Compound, Space group, Case, Functional, Remark, cut-off frequency below which phonon modes account for 50% of the lattice heat conduction [THz], MFP at the 50% point of the phonon thermal conductivity accumulation function [nm]
rhombohedral ZnInGaO4, No. 160, "W(In) center, ordered model, charge +3, no free-carrier scattering, 1e20 defects/cm³, 300 K, relaxation-time approximation", r2SCAN + T-matrix and Boltzmann transport, "this method missed its lab check on dopants that give free carriers; the defect's scattering is probably a little low; the change in the bonds probably reaches beyond the atoms calculated; the real, disordered material conducts heat much less well", 1.2, 280